First-principles data

CdNaK₂F₆ (space group I4/m, #87), neutral hydrogen interstitial, 30-atom cell / r²SCAN (remark: doubtful: the average over energy may be far from the value at the Fermi level itself, and can even change the other way) / DOS near EF (about ±0.4 eV): 0.424 states/eV per atom
CuSr₂O₂ClBr (space group I4mm, #107), lanthanum substituting for strontium (site 1 of 2), 1 in 10 / SCAN+rVV10 / DOS near EF (about ±0.4 eV): 0.102 states/eV per atom